reaction Ru(cymene)(tmm)* + O* → Ru(cymene)* + CH2C(CH2)CH2O* on Ru(0001) precovered with 7.5 O per nm², 1.59 nm² cell, cymene: p-cymene, tmm: trimethylenemethane; RPBE//rev-vdW-DF2 (remark: the clean surface's value is doubtful; only an estimate, as no saddle converged; the clean surface's cell may differ in width); energy of the transition state less that on the clean surface, both relative to the gas 0.99 eV
substitutional C on Si sites at the (111) twin boundary of MnP-type NiSi, substituting on the most compressed Si site, one solute atom per 1.14 nm²; r2SCAN (remark: not checked against measurements); segregation energy from a substitutional site in bulk NiSi (negative if bound) -0.26 eV